First-principles data

At the LDA level, the (100) surface of Co2NiSi6 in I4/mmm (5.7 Å film) shows a work function of 5.05 eV.

At the r2SCAN+D3(BJ) level, a two-dimensional crystal of WHfSe4 in Cm, No. 8 (1 layer) shows a work function of 5.76 eV.

At the PBEsol level, the (110) face of PtNiGeSi in P4mm, No. 99 (7.1 Å film) shows a work function of 4.95 eV.

According to RPBE, the (010) face of NbTaSi2 in Amm2, No. 38 (8.2 Å film) has a work function of 3.98 eV.